Calculated properties

Task: estimate the r2SCAN+rVV10//rev-vdW-DF2 result for *MoOCl4 → *MoCl4 + *O on Mo(110) predosed with silicon to 10.7 atoms nm⁻² (1.12 nm² cell) (remark: the same calculation in rev-vdW-DF2 missed its lab check on clean surfaces' barriers).
Answer: energy of the transition state relative to the gas-phase reactant -2.90 eV and energy of the transition state less that on the clean surface, both relative to the gas 3.71 eV

Q: What does r2SCAN+rVV10//rev-vdW-DF2 give for the reaction Ru(EtCp)(dmpd)* → Ru(dmpd)* + (EtCp)* on Ru(0001) precovered with 5.0 H per nm² (1.59 nm² cell, dmpd: 2,4-dimethylpentadienyl) (remark: the same calculation in rev-vdW-DF2 missed its lab check on clean surfaces' barriers; the search may have missed a lower arrangement of the layer; any barrier to entering the layer is left out; DFT didn't follow the whole path; the saddle is mainly another motion than the bond's breaking)?
A: The energy of the transition state relative to the gas-phase reactant is -0.73 eV.